Q: What does DFT-r2SCAN give for CsTl$_2$CdF$_5$ [Immm]?
A: The valence-band separation E$_{v1}$ − E$_{v2}$ is 0.34 eV.